HSE06 run on HfZr2Pd4As4 (space group P1), neutral Zr vacancy (5-fold site), 33-atom cell finished: average DOS within approximately ±0.4 eV of the Fermi level = 0.281 states/eV per atom
r2SCAN run on Pt₁₂GaSn₃ (space group P4/mmm), neutral gallium antisite on the tin site (site 2 of 2), 32-atom cell finished: average DOS within approximately ±0.4 eV of the Fermi level = 0.416 states/eV per atom
r2SCAN run on Ba3Fe2SnO9 (space group P4/mmm), Zn substituting for Fe, 1 in 4 finished: average DOS within approximately ±0.4 eV of the Fermi level = 0.185 states/eV per atom, net spin magnetization integrated over the cell = 10.13 μ_B, maximum local spin moment = 2.983 μ_B
HSE12s run on InTe (space group Fm-3m), antimony substituting for indium, 6.25% Sb (remark: doubtful: the k-mesh, or the interpolation on it, may be too coarse) finished: average DOS within approximately ±0.4 eV of the Fermi level = 0.403 states/eV per atom
r2SCAN run on Ti₂Si (space group I4/mcm) finished: average DOS within approximately ±0.4 eV of the Fermi level = 0.538 states/eV per atom
HSE06 run on NbWMo₂C₂ (space group P2₁), neutral vacancy on the molybdenum sublattice (site 1 of 2), 24-atom cell finished: average DOS within approximately ±0.4 eV of the Fermi level = 0.377 states/eV per atom
HSE06 run on Ti₂NbFe (space group Cmmm) finished: average DOS within approximately ±0.4 eV of the Fermi level = 0.547 states/eV per atom
HSE06 run on Nb₂MoReSe₈ (space group Pmm2), neutral rhenium antisite on the niobium site (site 2 of 2), 24-atom cell finished: average DOS within approximately ±0.4 eV of the Fermi level = 0.228 states/eV per atom
rev-vdW-DF2 run on La₂PtAl (space group R3m), tin substituting for aluminum, 1 in 8 finished: average DOS within approximately ±0.4 eV of the Fermi level = 0.743 states/eV per atom
BEEF-vdW run on Ta3B2 (space group P4/mbm) finished: average DOS within approximately ±0.4 eV of the Fermi level = 0.289 states/eV per atom
r2SCAN+SOC run on WMo₅N₃ (space group P3m1), neutral vacancy on the nitrogen sublattice (site 1 of 3), 36-atom cell finished: average DOS within approximately ±0.4 eV of the Fermi level = 0.597 states/eV per atom
HSE06 run on MgAg₃Ga₃ (space group R-3) finished: average DOS within approximately ±0.4 eV of the Fermi level = 0.205 states/eV per atom
SCAN+rVV10 run on Mn2Ag13Bi6O18 (space group R3m), far pair finished: average DOS within approximately ±0.4 eV of the Fermi level = 0.051 states/eV per atom, DOS spin polarization near EF = 18.96 %, net spin magnetization integrated over the cell = 7 μ_B, maximum local spin moment = 4.238 μ_B
optB88-vdW run on MgRhSb (space group F-43m) finished: average DOS within approximately ±0.4 eV of the Fermi level = 0.627 states/eV per atom
PBEsol run on Lu₄B₃C₄ (space group P2/m), neutral vacancy on the carbon sublattice (site 1 of 2), 44-atom cell finished: average DOS within approximately ±0.4 eV of the Fermi level = 0.212 states/eV per atom
r2SCAN+SOC run on SrRh₂P₂ (space group I4/mmm) finished: average DOS within approximately ±0.4 eV of the Fermi level = 0.624 states/eV per atom
HSE06 run on Y₃SnTe₂ (space group C2/c), phosphorus substituting for tellurium (site 2 of 2), 1 in 12 finished: average DOS within approximately ±0.4 eV of the Fermi level = 0.250 states/eV per atom
r2SCAN run on SrPd₃Au₂ (space group P6/mmm), neutral strontium antisite on the gold site, 36-atom cell finished: average DOS within approximately ±0.4 eV of the Fermi level = 0.432 states/eV per atom
HSE06 run on SrScSb (space group P4/nmm), neutral Sr vacancy, 24-atom cell finished: average DOS within approximately ±0.4 eV of the Fermi level = 0.713 states/eV per atom
r2SCAN run on BaAgAlH₆ (space group F-43m) finished: average DOS within approximately ±0.4 eV of the Fermi level = 0.041 states/eV per atom
HISS run on CoGaGe (space group Pnma), iridium substituting for cobalt, 1 in 8 finished: average DOS within approximately ±0.4 eV of the Fermi level = 0.341 states/eV per atom
HSE06 run on NbWAlC (space group P-3m1) finished: average DOS within approximately ±0.4 eV of the Fermi level = 0.317 states/eV per atom
HSE06 run on PtZn₃ (space group I4/mmm) finished: average DOS within approximately ±0.4 eV of the Fermi level = 0.184 states/eV per atom
PBEsol run on HfAgGe₂ (space group P4/nmm) finished: average DOS within approximately ±0.4 eV of the Fermi level = 0.373 states/eV per atom
r2SCAN run on Sc7Te (space group Cmcm), Br substituting for Te, 1 in 4 finished: average DOS within approximately ±0.4 eV of the Fermi level = 1.183 states/eV per atom
OFR2 run on Zr₆PtPd (space group Pm-3) finished: average DOS within approximately ±0.4 eV of the Fermi level = 1.126 states/eV per atom
LDA run on Hf₂RuAl₃ (space group R-3m), neutral vacancy on the hafnium sublattice, 24-atom cell finished: average DOS within approximately ±0.4 eV of the Fermi level = 0.740 states/eV per atom
vdW-DF-C09 run on Sc5HfN6 (space group C2/m) finished: average DOS within approximately ±0.4 eV of the Fermi level = 0.126 states/eV per atom
HSEsol run on Pt5GeP (space group P4/mmm) finished: average DOS within approximately ±0.4 eV of the Fermi level = 0.310 states/eV per atom
rVV10 run on TiPt₄Se₅Te₅ (space group P3m1), phosphorus substituting for tellurium (site 2 of 5), 6.67% P finished: average DOS within approximately ±0.4 eV of the Fermi level = 0.426 states/eV per atom, DOS spin polarization near EF = 9.31 %, maximum local spin moment = 0.205 μ_B
r2SCAN+SOC run on TaSi₃C₄ (space group Amm2), neutral vacancy on the silicon sublattice (site 1 of 2), 32-atom cell (remark: doubtful: the average over energy may be far from the value at the Fermi level itself, and can even change the other way) finished: average DOS within approximately ±0.4 eV of the Fermi level = 0.082 states/eV per atom
r2SCAN run on Sc₅Ga₂Si (space group Fmmm) finished: average DOS within approximately ±0.4 eV of the Fermi level = 0.996 states/eV per atom